Calculated properties

We ran HSE06 hybrid DFT on MoZn4Cd2 in I4/mmm and found that its theoretical band gap is 0.00 eV.
We ran r2SCAN meta-GGA on Al<sub>3</sub>Mo<sub>4</sub>Nb in P4/mmm ((100) in-plane biaxial strain of -1.5%, no out-of-plane cell relaxation) and found that its theoretical band gap is 0.00 eV.
We ran GGA-PBEsol on Be<sub>5</sub>Cd<sub>3</sub>S<sub>4</sub>Se<sub>4</sub> in P3m1 (16 GPa) and found that its theoretical band gap is 0.27 eV.
We ran GW (G0W0 from LDA) on ordered In<sub>0.25</sub>Al<sub>0.75</sub>P in Amm2 ((100) biaxial strain, ε = +1%) and found that its theoretical band gap is 2.00 eV.
When BGeLiO<sub>4</sub> in I-4 ((110) biaxial strain, ε = -0.5%) is calculated with GW (G0W0 from PBE), the theoretical band gap is 7.55 eV.
When FeCo2B in Pnma (-1.2% biaxial strain in the (010) plane) is calculated with PBEsol+DMFT, the theoretical band gap is 0.00 eV.
We ran r2SCAN meta-GGA on F<sub>6</sub>Fr<sub>2</sub>Hf in P-3m1 and found that its theoretical band gap is 7.85 eV.
When RuO4 in C2/c (-3% biaxial strain in the (100) plane) is calculated with PBE0, the theoretical band gap is 4.13 eV.